Au2Ag7Sn3 (Amm2)
functional: PBEsol
energy of formation: 0.0 eV per atom

RhPt (R-3m), (10-10) surface, 6.3 Å film
functional: SevenNet-l3i5 (machine-learned potential)
surface energy: 1.3 J/m²

B6N3AsP2 (Cm)
functional: rSCAN
density of states within about 0.4 eV of the Fermi level: 0.028 states/eV per atom

delafossite PtCoO2(11-20) surface, slab thickness = 4.2 Å
functional: PET-OMat-S (machine-learned potential)
surface energy: 1.4 J/m²

CsSc3Au2Te6(110) surface (C2/m), slab thickness = 4.0 Å
functional: LDA
ionization potential: 5.2 eV

normal spinel magnesium orthostannate (Fd-3m)
functional: PW91
volume: 12 Å³ per atom

cubic gallium antimonide(110) surface, slab thickness = 4.4 Å
functional: PBE
computed smallest direct gap: 1.270 eV
observed: bulk GaSb (zinc-blende, F-43m): band gap = 0.68 eV (direct)

AgCu2Sn (Cmcm)
functional: MACE-MPA-0 (machine-learned potential)
volume: 16 Å³ per atom

ordered In0.5Ga0.5P0.5As0.5 (Cm), Te substituting for As (next to 3 Ga and 1 In), with 12.5% tellurium
functional: r²SCAN
computed widest gap near the Fermi level: 0.469 eV
computed gap between filled and empty levels: 0.000 eV

NaH (Fm-3m), (001) surface, 12.0 Å film
functional: HSE06@PBE
electron affinity: 0.8 eV

cubic niobium monocarbide(110) surface, slab thickness = 14.3 Å
functional: PBE
mean distance to the nearest neighbour: 2.188 Å
distance between the film's outermost nuclei: 12.67 Å
shortest distance between two atoms: 2.086 Å

Ru3RhCo2Al6 (P2/m)
functional: PBEsol
computed band gap: 0.0 eV